Calculated properties

Q: What does DFT-HSE06 give for Ni2AuIn2 (P4/mbm)?
A: The theoretical energy gap is 0.00 eV.

Q: What does DFT-PBEsol give for La3Pd6Zn2Al(10-10) (P-3m1) (14.7-Å-thick slab)?
A: The theoretical energy gap is 0.00 eV.

Q: What does HISS give for NbVRu2(110) (P4/mmm) (4.1-Å-thick slab)?
A: The theoretical energy gap is 0.00 eV.

Task: estimate the r2SCAN+D3(BJ) result for Sr6GeN2 (C2/m).
Answer: theoretical energy gap 0.00 eV

Task: estimate the DFT-HSE06 result for SrNi4In2(100) (I4/mcm) (7.8-Å-thick slab).
Answer: theoretical energy gap 0.00 eV

Task: estimate the optB88-vdW result for Au3In(001) (Pmmn) (20.5-Å-thick slab).
Answer: theoretical energy gap 0.00 eV

Task: estimate the DFT-HSE06 result for CoAl6Ge2(10-10) (P-62m) (17.2-Å-thick slab).
Answer: theoretical energy gap 0.00 eV

Q: What does HSE03 give for Be4Sn4P6BiSb (P1)?
A: The theoretical energy gap is 0.69 eV.

Task: estimate the DFT-HSE06 result for KRbCdCl2Br2 (Cmcm).
Answer: theoretical energy gap 4.06 eV

Q: What does HSEsol give for Zn2GeTe4(101) (I-42m) (21.3-Å-thick slab)?
A: The theoretical energy gap is 1.48 eV.

Q: What does DFT-PBEsol give for a 2D form of ordered GaTe0.5S0.5 (P-3m1) (thickness of 2 layers)?
A: The theoretical energy gap is 0.69 eV.

Task: estimate the r2SCAN+rVV10 result for a sheet of Ge8S3Se3Te2 (Cm) (1 layer).
Answer: theoretical energy gap 1.25 eV

Q: What does HISS+SOC give for the (110) surface of MoPtPdNi (P4mm) (7.7 Å film)?
A: The theoretical energy gap is 0.00 eV.

Q: What does HSE12s give for Ag3Sn4(001) (C2/m) (5.5-Å-thick slab)?
A: The theoretical energy gap is 0.00 eV.

Task: estimate the DFT-HSE06 result for ordered K0.6Na0.4I(100) (Immm) (9.5-Å-thick slab).
Answer: theoretical energy gap 4.28 eV

Q: What does DFT-HSE06 give for InGa3Al2N6(10-10) (P31m) (14.5-Å-thick slab)?
A: The theoretical energy gap is 3.15 eV.